Computed values

r²SCAN+rVV10 predicts that MnHf3S8 in R-3m has a formation enthalpy of -1.50 eV per atom. r²SCAN+rVV10 gives AgTe2 in C2/m a modulus of rigidity (G) of 16 GPa and a Young's modulus of elasticity of 44 GPa. r²SCAN+rVV10 gives hcp Sc(20-21) surface in P63/mmc a γ_surf of 1.44 J/m2. r2SCAN meta-GGA predicts that Hf4N5 in I4/m (remark: −0.34 eV on another face) has an energy of hydrogen adsorption with the regularized-restored SCAN (r²SCAN) functional of -0.08 eV. r²SCAN+rVV10 gives BiTlTe2 in R-3m an average volume per atom of 34.7 Å³ per atom. r2SCAN meta-GGA gives Hf6N5 in C2/m an equilibrium crystal shape (ECS) elongation of 1.02, a Wulff shape flatness of 1.01, a percentage of total facet area from the dominant form in the equilibrium morphology of 66 %, an area-averaged γ of the equilibrium crystal shape (ECS) of 1.663 J/m2, an energy of formation for a particle 5 nanometres in size of -1.546 eV per atom and a Wadell sphericity of the Wulff polyhedron of 0.82. r2SCAN meta-GGA gives Ir3Lu2B6(041) surface in Cmmm a vacuum work function of 3.79 eV. r2SCAN meta-GGA predicts that CuPb3Ge5O14 in C2/c has an equilibrium crystal shape (ECS) elongation of 1.23, a Wulff shape flatness of 1.01, a percentage of total facet area from the dominant form in the equilibrium morphology of 40 %, an area-averaged γ of the equilibrium crystal shape (ECS) of 0.82 J/m2, an energy of formation for a particle 5 nanometres in size of -1.519 eV per atom and a Wadell sphericity of the Wulff polyhedron of 0.91. r2SCAN meta-GGA gives V7Ge in Pm-3 a lowest energy change on exchanging the positions of two dissimilar atoms of -0.05 eV. HSE06 hybrid DFT predicts that Pb15BaSe16 in Im-3m has a theoretical bandgap of 0.81 eV. HSE06 hybrid DFT predicts that TiO5S in C2/c has a theoretical lowest direct bandgap of 4.31 eV. r2SCAN meta-GGA predicts that Ga16Pd7Zr6(100) surface in Fm-3m has a γ_surf of 1.37 J/m2. r²SCANh predicts that Sn7Zn8Cu16GeS32 in Cm has a formation enthalpy of -0.61 eV per atom. r²SCAN+rVV10 gives the neutral V_Se defect in Cu4Bi4Se9 in Pnma a vacancy-induced change in total magnetic moment of 0.00 μB. r²SCAN+U gives Co3Ni5Li4O16 in Cm an average volume per atom of 9.1 Å³ per atom. r2SCAN meta-GGA gives In4Ni2Tm5 in Pbam a formation enthalpy of -0.62 eV per atom. r²SCAN, from the elastic constants gives MoSc6O12 in R-3 a longitudinal sound velocity vl (polycrystalline average) of 8.14 km s⁻¹, a polycrystalline transverse sound velocity of 4.30 km s⁻¹ and a Debye temperature θD calculated from elastic constants of 632 K. r²SCAN+rVV10 gives GaInHgS4 in I-4 an average volume per atom of 24.2 Å³ per atom. the study of a defect in HSE06 (with r²SCAN's lattice and size correction) predicts that the Se_Ge defect in HfSrGeO5 in C2/c has a HSE06 donor charge transition level below the conduction band minimum of 2.85 eV and a deepest defect level from the nearest band edge (HSE06) of 2.66 eV. HSE06 hybrid DFT gives Zr7FeO16 in P1 a theoretical bandgap of 2.02 eV. derived from HSE06, and from the study of doping limits (r²SCAN, against HSE06's band edges) predicts that CdGa4Sb4Te in R3m has a doping-limit window width of 1.17 eV. r2SCAN meta-GGA gives NbPd23Sr8O32 in Imm2 a formation enthalpy of -1.36 eV per atom. r²SCAN+U gives Fe2CaSi4O12 in C2 a theoretical lowest direct bandgap of 2.99 eV. r2SCAN meta-GGA gives AlMn6Si in P4/mmm a modulus of rigidity (G) of 87 GPa and a Young's modulus of elasticity of 213 GPa.